| compound | space group | theory | mean density of states in a window of roughly ±0.2 eV centred on EF [states/eV per atom] |
|---|---|---|---|
| Pd2Ni2SbAs | P4mm | HISS | 0.504 |